Simulation summary

r2SCAN predicts that ordered Sr1.5Ca0.5NH (space group R-3m, No. 166) has a theoretical electronic band gap of 1.48 eV.